DFT results

optPBE-vdW predicts that Ag5 In2 Sn2 (space group P-1) has a density of states within about 0.2 eV of the Fermi level of 0.271 states/eV per atom.